When Zr(Mg) in MgO (q = +2) is calculated with HSE06 (partly with r²SCAN force constants) + T-matrix (remark: not checked against measurements; the defect's scattering is probably a little low; a charged defect's resonance can depend on the cell's size), the lowest resonant phonon-scattering frequency (sharp or broad, from the scattering phase shifts) is 5.5 THz. When Cd on In's site in InAl3P4 in P-43m (an ordered alloy) is calculated with DD-RSH-CAM (remark: this charge state isn't settled), the distance from the Cd atom to its nearest neighbour, P (charge +1) is 2.51 Å, the displacement of the Cd atom from the lattice site (charge +1) is 0.07 Å, the distance from the Cd atom to its nearest neighbour, P (charge 0) is 2.51 Å and the displacement of the Cd atom from the lattice site (charge 0) is 0.05 Å. When the reaction MoCp2Cl2* + H* → MoCpCl2* + CpH* on Mo(110) is calculated with harmonic transition-state theory on optB88-vdW//rev-vdW-DF2 (remark: the same calculation in rev-vdW-DF2 missed its lab check on barriers; the barrier may be far too high, as the path may not begin at the reactant's lowest pose; only an estimate, as no saddle converged; further bonds break past the saddle), the log10 of the forward rate constant in s⁻¹ (200 °C, per site at unit coverages) is 2.4, the log10 of the forward rate constant in s⁻¹ (300 °C, per site at unit coverages) is 4.2, the log10 of the forward rate constant in s⁻¹ (400 °C, per site at unit coverages) is 5.6 and the log10 of the backward rate constant in s⁻¹ (300 °C, per site at unit coverages) is -14.3. When a C atom (in C11H10Co2O5; bonded to O and Co; one of 4 alike) of the adsorbed product of the step CCTBA → CO* + C11H10Co2O5* (CCTBA dissociates at its Co-C bond) on bare TiN(100) surface (coverage = 0.86/nm2) is calculated with RPBE ΔSCF on r²SCAN+rVV10 geometries (remark: its lab check passed, but had no case like this; the product may have lower forms), the core-level C 1s binding energy (from the Fermi level, calibrated to one measured line) is 285.87 eV. When the Va(O)–Mg(Al) pair in rhombohedral AlLaO3 (ground-state configuration in each charge state) is calculated with DFT-HSE06 (remark: rough, as the host's stress is far from linear; it may have changed its form; not checked against measurements), the change in formation energy at -2% biaxial strain in the (001) plane (charge -1, Fermi level at the valence band top) is 138 meV. When an In atom (with a share of the trapped electrons; neighbours O at 2.08, 2.28, 2.34 and 2.40 Å; nearest metal Ga at 2.79 Å; 4.92 Å from the defect) at interstitial H (charge -1; as a hydroxyl; nearest metals Ga at 2.3 Å, Ga at 2.6 Å, Zn at 2.6 Å, Ga at 2.7 Å and In at 2.9 Å) in amorphous In-Ga-Zn-O (In:Ga:Zn = 3:2:1) is calculated with HSE06 ΔSCF on r²SCAN geometries (remark: not checked against measurements; a learned potential made the glass; it may ionize in a larger cell; metals trap two of the electrons, and in HSE06 such forms are almost never as stable as charge +1; without the cell's charged background, about 0.2 eV higher per unit of positive charge), the core-level In 3d binding-energy shift (relative to its element's mean in the defect-free film) is -0.50 eV. We ran RPBE on an As dangling bond (backed by one Al, one Ga and one In) near the interface of Al2O3 on As-terminated In0.5Ga0.5As(001) (1.0 Å into the In0.5Ga0.5As from interface 2, the lower As-terminated (001) face of In0.5Ga0.5As against Al2O3, total charge 0, reaction: As• + H2S → As-SH + H) (remark: one path at one site in one model; the released atom ends up bonded, not free; an end point may not be fully relaxed; more than one step, with one saddle converged; the path dips below its end; HSE06 and r2SCAN have different tops; not checked against measurements) and found that its reverse barrier is 0.40 eV. We ran r²SCAN+rVV10 on a tetragonal P4mm PbZr0.5Ti0.5O3(001) ferroelectric capacitor with Ir(001) electrodes under short-circuit boundary conditions (17 cation planes thick, ending in PbO, ordered alloy, fcc Ir strained to fit the film, abrupt single-domain model, planes counted from the interface that the polarization points away from) (remark: not checked against measurements) and found that its density of states at the Fermi level in cation plane 7 is 2.2e-05 per eV per cation, its density of states at the Fermi level in cation plane 8 is 1.3e-06 per eV per cation, its density of states at the Fermi level in cation plane 9 is 2.3e-06 per eV per cation, its density of states at the Fermi level in cation plane 10 is 2.6e-06 per eV per cation, its density of states at the Fermi level in cation plane 11 is 6.8e-06 per eV per cation and its density of states at the Fermi level in cation plane 12 is 4.5e-05 per eV per cation.